First-principles data

An O atom (bonded to 1 In and 3 Zn; 3.37 Å from the defect) at an O vacancy (charge +2; the missing O was bonded to 1 In and 3 Zn; nearest metals Zn at 2.0 Å, Zn at 2.1 Å, Zn at 2.5 Å, In at 2.8 Å and In at 2.9 Å) in amorphous In-Zn oxide (In:Zn = 1:2) was studied in DFT (r2SCAN) (remark: not checked against measurements; a learned potential made the glass; includes a lasting rearrangement of the glass; without the cell's charged background, about 0.2 eV higher per unit of positive charge; with the core hole its sign may differ), where its initial-state O 1s binding-energy shift (relative to its element's mean in the defect-free film) equals 0.40 eV and its initial-state O 1s binding-energy shift (relative to the same atom without the defect) equals -0.06 eV. Within DFT (r2SCAN), an O atom (bonded to 3 Ga; 1.91 Å from the defect) at an O vacancy (charge 0; the missing O was bonded to 3 Ga; nearest metals Ga at 1.2 Å, Ga at 1.7 Å, Ga at 2.6 Å, Ga at 3.1 Å and Ga at 3.1 Å) in amorphous Ga-Zn oxide (Ga:Zn = 5:1) (remark: not checked against measurements; a learned potential made the glass; includes a lasting rearrangement of the glass; with the core hole its sign may differ) is found to have an initial-state O 1s binding-energy shift (relative to its element's mean in the defect-free film) of 0.08 eV and an initial-state O 1s binding-energy shift (relative to the same atom without the defect) of 0.33 eV. An O atom (neighbours Zn at 1.89 Å (which has 4 O), Zn at 1.96 Å (4 O), In at 2.14 Å (5 O); 2.31 Å from the defect) at an O vacancy (charge +2; the missing O was bonded to 2 In and 2 Zn; nearest metals Zn at 2.3 Å, In at 2.3 Å, In at 2.3 Å, Zn at 2.8 Å and Zn at 3.2 Å) in a-In–Ga–Zn–O with cation ratio In:Ga:Zn = 1:1:2 was studied in DFT (r2SCAN) (remark: not checked against measurements; a learned potential made the glass; without the cell's charged background, about 0.2 eV higher per unit of positive charge; with the core hole its sign may differ), where its initial-state O 1s binding-energy shift (relative to its element's mean in the defect-free film) equals -0.02 eV and its initial-state O 1s binding-energy shift (relative to the same atom without the defect) equals 0.89 eV. An O atom (bonded to 1 In, 1 Ga and 2 Zn; to 1 Ga and 2 Zn without the defect; 2.70 Å from the defect) at an O vacancy holding one H (charge +1; as H on metal; the missing O was bonded to 2 In, 1 Ga and 1 Zn; nearest metals In at 2.0 Å, In at 2.1 Å, Ga at 2.7 Å, Zn at 2.9 Å and Zn at 3.0 Å) in amorphous In-Ga-Zn oxide (In:Ga:Zn = 3:2:1) was studied in DFT (r2SCAN) (remark: not checked against measurements; a learned potential made the glass; without the cell's charged background, about 0.2 eV higher per unit of positive charge; with the core hole its sign may differ), where its initial-state O 1s binding-energy shift (relative to its element's mean in the defect-free film) equals -0.01 eV and its initial-state O 1s binding-energy shift (relative to the same atom without the defect) equals 0.21 eV. Within DFT (r2SCAN), an O atom (bonded to 1 Ga and 2 Zn; 3.01 Å from the defect) at an O vacancy (charge +2; the missing O was bonded to 1 Ga and 3 Zn; nearest metals Zn at 2.3 Å, Zn at 2.5 Å, Zn at 2.6 Å, Ga at 2.8 Å and Zn at 3.2 Å) in a-In–Ga–Zn–O with cation ratio In:Ga:Zn = 1:3:6 (remark: not checked against measurements; a learned potential made the glass; includes a lasting rearrangement of the glass; without the cell's charged background, about 0.2 eV higher per unit of positive charge; with the core hole its sign may differ) is found to have an initial-state O 1s binding-energy shift (relative to its element's mean in the defect-free film) of -0.17 eV and an initial-state O 1s binding-energy shift (relative to the same atom without the defect) of 0.09 eV. Within DFT (r2SCAN), an O atom (bonded to 2 In and 1 Ga; 3.72 Å from the defect) at an O vacancy (charge +2; the missing O was bonded to 4 In; nearest metals In at 2.2 Å, In at 2.4 Å, In at 2.6 Å, Ga at 2.7 Å and In at 2.8 Å) in amorphous In-Ga-Zn oxide (In:Ga:Zn = 2:3:1) (remark: not checked against measurements; a learned potential made the glass; without the cell's charged background, about 0.2 eV higher per unit of positive charge; with the core hole its sign may differ) is found to have an initial-state O 1s binding-energy shift (relative to its element's mean in the defect-free film) of -0.14 eV and an initial-state O 1s binding-energy shift (relative to the same atom without the defect) of 0.02 eV. An O atom (bonded to 1 In, 1 Ga and 1 Zn; to 2 In, 1 Ga and 1 Zn without the defect; 3.29 Å from the defect) at an O vacancy (charge 0; the missing O was bonded to 2 In and 1 Zn; nearest metals In at 1.9 Å, Zn at 2.3 Å, Zn at 2.6 Å, In at 2.7 Å and Zn at 3.2 Å) in a-In–Ga–Zn–O with cation ratio In:Ga:Zn = 2:1:2 was studied in DFT (r2SCAN) (remark: not checked against measurements; a learned potential made the glass; it may ionize in a larger cell; with the core hole its sign may differ), where its initial-state O 1s binding-energy shift (relative to its element's mean in the defect-free film) equals -0.04 eV and its initial-state O 1s binding-energy shift (relative to the same atom without the defect) equals -0.37 eV. An O atom (bonded to 3 Ga; to 4 Ga without the defect; 3.97 Å from the defect) at an O vacancy holding two H (charge +2; as one H on metal and a hydroxyl; the missing O was bonded to 2 Ga and 1 Zn; nearest metals Ga at 1.7 Å, Zn at 2.0 Å, Ga at 2.5 Å, Zn at 2.9 Å and Ga at 3.1 Å) in non-crystalline Ga-Zn oxide of metal composition Ga:Zn = 2:1 was studied in DFT (r2SCAN) (remark: not checked against measurements; a learned potential made the glass; includes a lasting rearrangement of the glass; without the cell's charged background, about 0.2 eV higher per unit of positive charge; with the core hole its sign may differ), where its initial-state O 1s binding-energy shift (relative to its element's mean in the defect-free film) equals 0.46 eV and its initial-state O 1s binding-energy shift (relative to the same atom without the defect) equals 0.82 eV. Within DFT (r2SCAN), an O atom (bonded to 4 Zn; 3.16 Å from the defect) at an O vacancy (charge 0; the missing O was bonded to 1 In and 3 Zn; nearest metals In at 1.4 Å, Zn at 1.9 Å, Zn at 2.0 Å, Zn at 2.2 Å and Zn at 3.2 Å) in a-In–Ga–Zn–O with cation ratio In:Ga:Zn = 2:1:3 (remark: not checked against measurements; a learned potential made the glass; with the core hole its sign may differ) is found to have an initial-state O 1s binding-energy shift (relative to its element's mean in the defect-free film) of -0.22 eV and an initial-state O 1s binding-energy shift (relative to the same atom without the defect) of -0.07 eV. An O atom (neighbours Ga at 1.88 Å (which has 4 O), In at 2.10 Å (5 O), In at 2.12 Å (5 O); 3.07 Å from the defect) at an O vacancy holding one H (charge -1; as H on metal; the missing O was bonded to 2 In and 1 Ga; nearest metals Ga at 1.9 Å, In at 2.2 Å, In at 2.3 Å, In at 3.0 Å and In at 3.6 Å) in amorphous In-Ga oxide (In:Ga = 2:1) was studied in DFT (r2SCAN) (remark: not checked against measurements; a learned potential made the glass; it may ionize in a larger cell; metals trap two of the electrons, and in HSE06 such forms are almost never as stable as charge +1; includes a lasting rearrangement of the glass; without the cell's charged background, about 0.2 eV higher per unit of positive charge; with the core hole its sign may differ), where its initial-state O 1s binding-energy shift (relative to its element's mean in the defect-free film) equals 0.12 eV and its initial-state O 1s binding-energy shift (relative to the same atom without the defect) equals -0.47 eV. Within DFT (r2SCAN), an O atom (bonded to 1 In and 2 Ga; 2.38 Å from the defect) at an O vacancy holding one H (charge -1; as H on metal; the missing O was bonded to 1 In and 2 Ga; nearest metals Ga at 1.7 Å, In at 1.8 Å, Ga at 2.2 Å, Ga at 3.2 Å and Ga at 3.3 Å) in non-crystalline In-Ga oxide of metal composition In:Ga = 1:5 (remark: not checked against measurements; a learned potential made the glass; metals trap two of the electrons, and in HSE06 such forms are almost never as stable as charge +1; without the cell's charged background, about 0.2 eV higher per unit of positive charge; with the core hole its sign may differ) is found to have an initial-state O 1s binding-energy shift (relative to its element's mean in the defect-free film) of 0.07 eV and an initial-state O 1s binding-energy shift (relative to the same atom without the defect) of 0.30 eV. An O atom (of a hydroxyl; neighbours In at 2.20 Å (which has 4 O), Zn at 2.30 Å (5 O), In at 2.37 Å (6 O); H at 0.976 Å; 0.98 Å from the defect) at interstitial H (charge -1; as a hydroxyl; nearest metals Ga at 2.7 Å, Zn at 2.7 Å, In at 2.8 Å, In at 3.0 Å and In at 3.2 Å) in amorphous In-Ga-Zn oxide (In:Ga:Zn = 10:1:1) was studied in DFT (r2SCAN) (remark: not checked against measurements; a learned potential made the glass; it may ionize in a larger cell; metals trap two of the electrons, and in HSE06 such forms are almost never as stable as charge +1; includes a lasting rearrangement of the glass; without the cell's charged background, about 0.2 eV higher per unit of positive charge; with the core hole its sign may differ), where its initial-state O 1s binding-energy shift (relative to its element's mean in the defect-free film) equals 0.37 eV and its initial-state O 1s binding-energy shift (relative to the same atom without the defect) equals 0.57 eV. Within DFT (r2SCAN), an O atom (bonded to 2 In and 2 Zn; 3.15 Å from the defect) at an O vacancy (charge 0; the missing O was bonded to 1 In and 3 Zn; nearest metals Zn at 1.7 Å, Zn at 1.7 Å, Zn at 1.7 Å, In at 2.5 Å and In at 3.4 Å) in non-crystalline In-Zn oxide of metal composition In:Zn = 1:5 (remark: not checked against measurements; a learned potential made the glass; with the core hole its sign may differ) is found to have an initial-state O 1s binding-energy shift (relative to its element's mean in the defect-free film) of 0.13 eV and an initial-state O 1s binding-energy shift (relative to the same atom without the defect) of 0.09 eV. An O atom (bonded to 3 In and 1 Ga; 3.68 Å from the defect) at an O vacancy holding one H (charge -1; as H on metal; the missing O was bonded to 2 In and 2 Zn; nearest metals Zn at 1.7 Å, In at 1.9 Å, Zn at 2.2 Å, In at 2.4 Å and Zn at 3.3 Å) in a-In–Ga–Zn–O with cation ratio In:Ga:Zn = 3:1:1 was studied in DFT (r2SCAN) (remark: not checked against measurements; a learned potential made the glass; it may ionize in a larger cell; metals trap two of the electrons, and in HSE06 such forms are almost never as stable as charge +1; without the cell's charged background, about 0.2 eV higher per unit of positive charge; with the core hole its sign may differ), where its initial-state O 1s binding-energy shift (relative to its element's mean in the defect-free film) equals 0.24 eV and its initial-state O 1s binding-energy shift (relative to the same atom without the defect) equals -0.28 eV. An O atom (bonded to 2 In and 2 Zn; 2.72 Å from the defect) at an O vacancy (charge +2; the missing O was bonded to 3 In; nearest metals In at 2.4 Å, In at 2.5 Å, Zn at 2.8 Å, In at 3.2 Å and In at 3.4 Å) in non-crystalline In-Zn oxide of metal composition In:Zn = 2:1 was studied in DFT (r2SCAN) (remark: not checked against measurements; a learned potential made the glass; without the cell's charged background, about 0.2 eV higher per unit of positive charge; with the core hole its sign may differ), where its initial-state O 1s binding-energy shift (relative to its element's mean in the defect-free film) equals 0.31 eV and its initial-state O 1s binding-energy shift (relative to the same atom without the defect) equals 0.36 eV. Within DFT (r2SCAN), an O atom (bonded to 2 Ga; 2.99 Å from the defect) at an O vacancy holding one H (charge +1; as H on metal; the missing O was bonded to 3 Ga; nearest metals Ga at 1.9 Å, Ga at 2.2 Å, Ga at 2.2 Å, Ga at 3.2 Å and Ga at 3.4 Å) in Ga₂O₃ in the amorphous state (remark: not checked against measurements; a learned potential made the glass; without the cell's charged background, about 0.2 eV higher per unit of positive charge; with the core hole its sign may differ) is found to have an initial-state O 1s binding-energy shift (relative to its element's mean in the defect-free film) of -0.69 eV and an initial-state O 1s binding-energy shift (relative to the same atom without the defect) of -0.23 eV.